First-principles data

r²SCAN+rVV10 predicts that tricarbonyl(cycloheptatriene)molybdenum adsorbed on a full inhibitor layer of (dimethylamino)trimethylsilane (bound by SiMe3(NMe2) + H* → SiC3H9* + C2H7N; 2.7 per nm²), less one molecule per cell, on non-crystalline Al2O3 with 7.2 surface OH groups per square nanometer (surface cell area 1.11 nm²) (remark: one patch of a glass that a learned potential made; the slab has a lower form) has a d_min(O_molecule–Al_surface) of 2.08 angstrom, a h(Mo) of the precursor above the uppermost heavy atom of the unperturbed layer of -0.2 angstrom and a Bader net charge of the adsorbate of -0.02 e.